At the r2SCAN+rVV10 level, polar orthorhombic (Pca21) ZrO2 with Cr on 12.5% of the cation sites and compensating vacancies on 3.12% of the O sites (stress-free, one quasi-random Zr28Cr4O62 cell) shows an average dynamical charge of Cr, Born (transverse) of 3.41 e, an average dynamical charge of Zr, Born (transverse) of 5.34 e and an average dynamical charge of O, Born (transverse) of -2.63 e.